Calculated properties

When NiCoW (C2, monoclinic) is calculated with BEEF-vdW, the N(E) within ~0.4 eV of EF is 0.945 states/eV per atom.